DFT results

| Formula | Case | Theory | Remark | Log10 of the rate constant of crossing the barrier in s⁻¹ (from the start of the path, 100 °C) | Log10 of the rate constant of crossing the barrier in s⁻¹ (from the start of the path, 200 °C) | Log10 of the rate constant of crossing the barrier in s⁻¹ (from the start of the path, 300 °C) | Log10 of the rate constant of crossing the barrier in s⁻¹ (from the start of the path, 400 °C) |
|---|---|---|---|---|---|---|---|
| amorphous SiO2 with 4.1 × 10¹⁴ OH groups/cm² | reaction O-H* + O-Y(OH)2* → (O)2Y(OH)* + H2O (condensation; following O-H* + YCp3 → O-Y(C5H5)2* + CpH and then O-Y(C5H5)2* + H2O → O-Y(C5H5)(OH)* + CpH and then O-Y(C5H5)(OH)* + H2O → O-Y(OH)2* + CpH; the grafted Y is bonded to two O and one OH of the surface), simulation box cross-sectional area: 1.45 nm2 | transition-state theory on r2SCAN+rVV10 | not checked against measurements; a surface group had already gained or lost an atom, unlike in the equation; may be largely strain; one patch of a glass that a learned potential made; the products lie above the transition state; the starting fragment isn't quite the equation's | 11.2 | 11.3 | 11.4 | 11.5 |